First-principles data

At the HISS level, SnSi₃GeO₉ (space group C2) shows a calculated bandgap energy of 5.07 eV.

At the HSE06 level, Ta₂V₂AlSn (space group C2/m) shows a calculated bandgap energy of 0.00 eV.

According to WC, KMgRhH₆ (space group F-43m) has a calculated bandgap energy of 2.95 eV.

According to mBJ, Zn2GeSiN4 (space group I-4) (-2% biaxial strain in the (001) plane) has a calculated bandgap energy of 3.65 eV.